Simulation summary

[DFT (r2SCAN)] monoclinic MgTaVO6 in Cm (remark: doubtful: the cell and its end members may not have kept one structure): mixing enthalpy with respect to C2/m MgV2O6 and C2/m MgTa2O6 = 11.70 meV per atom